Calculated properties

HSE gives Mg3MnO2(BO3)2 (C2/m) an electronic contribution to the dielectric constant of 3.85, a refractive index n of 1.96, an optical anisotropy Δn of 0.290, a reflectivity below the band gap of 0.106 and an electronic polarizability of 15.2 Å³ per formula unit.
r2SCAN and r2SCAN+rVV10 predicts that BaAgAs (P6_3/mmc) has an electronic contribution to the dielectric constant of 12.6, a lattice contribution to the static dielectric constant of 9.72, a refractive index n of 3.55, an optical anisotropy Δn of 0.961, a reflectivity below the band gap of 0.314 and an electronic polarizability of 15.5 Å³ per formula unit.
HSE gives AgTiF6 (P-1) an electronic contribution to the dielectric constant of 2.73, a refractive index n of 1.65, an optical anisotropy Δn of 0.172, a reflectivity below the band gap of 0.060 and an electronic polarizability of 9.66 Å³ per formula unit.
r²SCAN predicts that K2La2Ti3O10 (I4/mmm) has an electronic contribution to the dielectric constant of 4.59, a refractive index n of 2.14, an optical anisotropy Δn of 0.158, a reflectivity below the band gap of 0.132, an electronic polarizability of 29.1 Å³ per formula unit and a maximum polar LO phonon wavenumber of 884 1/cm.
HSE gives Cu2CoB2O6 (P2_1/c) an electronic contribution to the dielectric constant of 3.58, a refractive index n of 1.89, an optical anisotropy Δn of 0.236, a reflectivity below the band gap of 0.095 and an electronic polarizability of 12.1 Å³ per formula unit.
r²SCAN predicts that KNbF6 (P4_2/mcm) (remark: has imaginary modes) has an electronic contribution to the dielectric constant of 2.05, a lattice contribution to the static dielectric constant of 5.78, a refractive index n of 1.43, an optical anisotropy Δn of 0.008, a reflectivity below the band gap of 0.032 and an electronic polarizability of 8.31 Å³ per formula unit.
r²SCAN gives NaIO3 (Pnma) an electronic contribution to the dielectric constant of 3.21, a lattice contribution to the static dielectric constant of 8.38, a refractive index n of 1.79, an optical anisotropy Δn of 0.169, a reflectivity below the band gap of 0.080 and an electronic polarizability of 7.48 Å³ per formula unit. Experimentally, NaIO3 (Pnma) has a refractive index of 1.58 (orthorhombic, at 589 nm, least principal value).
r2SCAN and r2SCAN+rVV10 predicts that C3H3CsN2O3S (P2_1/c) has an electronic contribution to the dielectric constant of 2.56, a lattice contribution to the static dielectric constant of 2.00, a refractive index n of 1.60, an optical anisotropy Δn of 0.071, a reflectivity below the band gap of 0.053 and an electronic polarizability of 13.8 Å³ per formula unit.
HSE predicts that In2Te5 (C2/m) has an electronic contribution to the dielectric constant of 11.7, a refractive index n of 3.43, an optical anisotropy Δn of 1.113, a reflectivity below the band gap of 0.300 and an electronic polarizability of 45.3 Å³ per formula unit.
r2SCAN and r2SCAN+rVV10 predicts that Li2C2N8·2H2O (P-1) has an electronic contribution to the dielectric constant of 2.52, a lattice contribution to the static dielectric constant of 1.27, a refractive index n of 1.59, an optical anisotropy Δn of 0.286, a reflectivity below the band gap of 0.051 and an electronic polarizability of 14.1 Å³ per formula unit.
r2SCAN+U and HSE06 predicts that Bi2ScCrO6 (P2_1/c) has an electronic contribution to the dielectric constant of 6.07, a lattice contribution to the static dielectric constant of 77.2, a refractive index n of 2.46, an optical anisotropy Δn of 0.044, a reflectivity below the band gap of 0.179 and an electronic polarizability of 18.5 Å³ per formula unit.
HSE gives BaSr2MoN4 (Pmn2_1) an electronic contribution to the dielectric constant of 4.72, a refractive index n of 2.17, an optical anisotropy Δn of 0.048, a reflectivity below the band gap of 0.137 and an electronic polarizability of 21.4 Å³ per formula unit.
r2SCAN and r2SCAN+rVV10 predicts that PtSnF6 (C2/m) has an electronic contribution to the dielectric constant of 2.68, a lattice contribution to the static dielectric constant of 2.49, a refractive index n of 1.64, an optical anisotropy Δn of 0.104, a reflectivity below the band gap of 0.058 and an electronic polarizability of 9.71 Å³ per formula unit.
HSE gives InGa3N4 (Cm) an electronic contribution to the dielectric constant of 5.58, a refractive index n of 2.36, an optical anisotropy Δn of 0.047, a reflectivity below the band gap of 0.164 and an electronic polarizability of 14.3 Å³ per formula unit.
HSE gives Rb2ZnBr4 (P21/c) an electronic contribution to the dielectric constant of 2.79, a refractive index n of 1.67, an optical anisotropy Δn of 0.016, a reflectivity below the band gap of 0.063 and an electronic polarizability of 21.2 Å³ per formula unit.
HSE predicts that K2BaMo2O8 (R-3m) has an electronic contribution to the dielectric constant of 2.87, a refractive index n of 1.69, an optical anisotropy Δn of 0.049, a reflectivity below the band gap of 0.066 and an electronic polarizability of 20.4 Å³ per formula unit.
r2SCAN and r2SCAN+rVV10 predicts that CsPrZnTe3 (Cmcm) has an electronic contribution to the dielectric constant of 6.14, a lattice contribution to the static dielectric constant of 6.09, a refractive index n of 2.48, an optical anisotropy Δn of 0.432, a reflectivity below the band gap of 0.181 and an electronic polarizability of 33.9 Å³ per formula unit.
r2SCAN and r2SCAN+rVV10 gives TlDySe2 (R-3m) an electronic contribution to the dielectric constant of 7.47, a lattice contribution to the static dielectric constant of 13.5, a refractive index n of 2.73, an optical anisotropy Δn of 0.125, a reflectivity below the band gap of 0.216 and an electronic polarizability of 18.5 Å³ per formula unit.
HSE gives Na4RuH6 (R-3c) an electronic contribution to the dielectric constant of 3.34, a refractive index n of 1.83, an optical anisotropy Δn of 0.014, a reflectivity below the band gap of 0.086 and an electronic polarizability of 13.9 Å³ per formula unit.
HSE gives BaTeO3 (P2_1/m) an electronic contribution to the dielectric constant of 3.49, a refractive index n of 1.87, an optical anisotropy Δn of 0.142, a reflectivity below the band gap of 0.092 and an electronic polarizability of 10.2 Å³ per formula unit.
r²SCAN predicts that SrCaGe2N4 (I-4) has an electronic contribution to the dielectric constant of 5.25, a lattice contribution to the static dielectric constant of 9.38, a refractive index n of 2.29, an optical anisotropy Δn of 0.091, a reflectivity below the band gap of 0.154 and an electronic polarizability of 15.4 Å³ per formula unit.
HSE predicts that BaBi2Al2O7 (R32) has an electronic contribution to the dielectric constant of 3.25, a refractive index n of 1.80, an optical anisotropy Δn of 0.116, a reflectivity below the band gap of 0.082 and an electronic polarizability of 21.8 Å³ per formula unit.
r2SCAN and r2SCAN+rVV10 gives SbAsSe3 (Pnma) an electronic contribution to the dielectric constant of 18.0, a lattice contribution to the static dielectric constant of 70.3, a refractive index n of 4.24, an optical anisotropy Δn of 1.061, a reflectivity below the band gap of 0.383 and an electronic polarizability of 26.2 Å³ per formula unit.
HSE predicts that α-Na2S2 (P-62m) has an electronic contribution to the dielectric constant of 3.41, a refractive index n of 1.85, an optical anisotropy Δn of 0.404, a reflectivity below the band gap of 0.089 and an electronic polarizability of 9.49 Å³ per formula unit.
HSE predicts that Ba3Bi2(PO4)4 (C2/c) has an electronic contribution to the dielectric constant of 3.14, a refractive index n of 1.77, an optical anisotropy Δn of 0.096, a reflectivity below the band gap of 0.077 and an electronic polarizability of 36.7 Å³ per formula unit.
r2SCAN and r2SCAN+rVV10 predicts that Ag2GaAlSe4 (I-4) has an electronic contribution to the dielectric constant of 6.86, a lattice contribution to the static dielectric constant of 2.46, a refractive index n of 2.62, an optical anisotropy Δn of 0.052, a reflectivity below the band gap of 0.200 and an electronic polarizability of 30.8 Å³ per formula unit.
r2SCAN and r2SCAN+rVV10 gives Sn(BF4)2 (C2/m) (remark: has imaginary modes) an electronic contribution to the dielectric constant of 2.41, a refractive index n of 1.55, an optical anisotropy Δn of 0.051, a reflectivity below the band gap of 0.047, an electronic polarizability of 9.76 Å³ per formula unit and a maximum polar LO phonon wavenumber of 1199 1/cm.
HSE gives La4NiO8 (Cmmm) an electronic contribution to the dielectric constant of 5.05, a refractive index n of 2.25, an optical anisotropy Δn of 0.160, a reflectivity below the band gap of 0.147 and an electronic polarizability of 24.6 Å³ per formula unit.
r²SCAN gives OsGa2 (Fddd) an electronic contribution to the dielectric constant of 22.1, a lattice contribution to the static dielectric constant of 32.3, a refractive index n of 4.70, an optical anisotropy Δn of 0.262, a reflectivity below the band gap of 0.421 and an electronic polarizability of 8.86 Å³ per formula unit.
HSE gives Cu2CdSiSe3S (Cm) an electronic contribution to the dielectric constant of 6.89, a refractive index n of 2.63, an optical anisotropy Δn of 0.050, a reflectivity below the band gap of 0.201 and an electronic polarizability of 27.2 Å³ per formula unit.
HSE predicts that Ba2EuSbO6 (Fm-3m) has an electronic contribution to the dielectric constant of 3.88, a refractive index n of 1.97, an optical anisotropy Δn of 0.000, a reflectivity below the band gap of 0.107 and an electronic polarizability of 18.0 Å³ per formula unit.
r2SCAN and r2SCAN+rVV10 gives epsilon-MoO3 an electronic contribution to the dielectric constant of 5.07, a lattice contribution to the static dielectric constant of 10.5, a refractive index n of 2.25, an optical anisotropy Δn of 0.383, a reflectivity below the band gap of 0.148 and an electronic polarizability of 6.79 Å³ per formula unit. Experiment gives MoO3 (Pnma) an electronic permittivity of 5.31 and a refractive index of 2.3.